* ScPdP (10-10) (P-62m), 11.3 Å slab: HSE06 density of states within about 0.2 eV of the Fermi level 0.391 states/eV per atom
* NbAu4 (10-11) (R-3m), 10.0 Å slab: BEEF-vdW (remark: doubtful: it includes the strain energy of another functional's geometry) surface energy 0.99 J/m²